Calculated properties

formula, space group, case, functional, remark, result
Cs4Mg3H10, "Cmce, #64", "scandium dopant on a magnesium site (Sc_{Mg}), site 8f at 0 0.12 0.84", DFT-HSE06, -, transition level ε(+/0) measured from the VBM 2.91 eV; transition level ε(+/0) measured down from the CBM 1.36 eV
dysprosium oxide (Dy2O3), "Ia-3, #206", molybdenum interstitial (Mo_{i}), DD-RSH-CAM, further charges may be stable; 4f levels left out, transition level ε(6+/5+) measured from the VBM 1.31 eV; transition level ε(6+/5+) measured down from the CBM 5.60 eV; transition level ε(5+/4+) measured from the VBM 2.11 eV; transition level ε(5+/4+) measured down from the CBM 4.80 eV; transition level ε(4+/3+) measured from the VBM 2.22 eV; transition level ε(4+/3+) measured down from the CBM 4.69 eV
LaAuO, "P4/nmm, #129", hydrogen interstitial (H_{i}), DFT-HSE06, "The perfect crystal gains by a distortion that a defect or a carrier set off in another calculation, so it is probably unstable at 0 K, and these numbers are for the undistorted form", transition level ε(+/0) measured from the VBM 0.38 eV; transition level ε(+/0) measured down from the CBM 0.00 eV
tetragonal silicon disulfide, -, hydrogen interstitial (H_{i}), DFT-HSE06, -, transition level ε(+/-) measured from the VBM 2.61 eV; transition level ε(+/-) measured down from the CBM 1.59 eV
Ba3P6O6N8, P-3, interstitial O, DFT-HSE06, -, transition level ε(+/2-) measured from the VBM 1.49 eV; transition level ε(+/2-) measured down from the CBM 4.54 eV
Ag2CdGeS4, Pmn21, Pm on Cd's site, DFT-HSE06, further charges may be stable; 4f levels left out, transition level ε(+/0) measured from the VBM 1.73 eV; transition level ε(+/0) measured down from the CBM 0.03 eV
KZn2(BO3)Cl2, "R32, #155", vacancy on the boron sublattice (V_{B}), r²SCAN with HSE06 band edges, -, transition level ε(2+/+) measured from the VBM 0.70 eV; transition level ε(2+/+) measured down from the CBM 4.89 eV; transition level ε(+/0) measured from the VBM 2.07 eV; transition level ε(+/0) measured down from the CBM 3.52 eV; transition level ε(0/-) measured from the VBM 2.33 eV; transition level ε(0/-) measured down from the CBM 3.26 eV
Y2OS2, "P21/c, #14", "oxygen on the sulfur site (O_{S}), site 4e at 0.18 0.63 0.58", r²SCAN with HSE06 band edges, -, transition level ε(+/0) measured from the VBM 0.31 eV; transition level ε(+/0) measured down from the CBM 3.27 eV